First-principles data

Q: What does RPBE give for Pb7S4Se3 (space group R3m)?
A: The energy per atom referenced to the R-3m-ordered phase with 29% unlike pairs is -0.001 meV/atom.